Computed values

monoclinic As2BiSb3Sc6 in C2/m, No. 12 | r2SCAN | Sc 3d partial density of states at the Fermi level per eV per Sc atom: 0.21 | Bi 6s partial density of states at the Fermi level per eV per Bi atom: 0.001 | Bi 6p partial density of states at the Fermi level per eV per Bi atom: 0.12 | Sb 5s partial density of states at the Fermi level per eV per Sb atom: 0.001 | Sb 5p partial density of states at the Fermi level per eV per Sb atom: 0.10 | As 4s partial density of states at the Fermi level per eV per As atom: 0.001